ordered NbW0.2Mo0.8 (No. 123); DFT (PBEsol); lattice parameter a 3.197 Å; cell length c 15.99 Å; density ρ 10.49 g cm⁻³; average distance from each atom to its closest neighbor 2.767 Å
Pt2S6V (No. 164); OFR2; calculated electronic band gap 0.00 eV
Cu4InMn (No. 216), FM configuration; DFT-LDA; magnetic moment 0.65 μ_B/atom
AgCu5Ni (No. 160); SevenNet-l3i5 (machine-learned potential); lowest ω_opt(Γ) (< 0 if imaginary) 38.90 cm⁻¹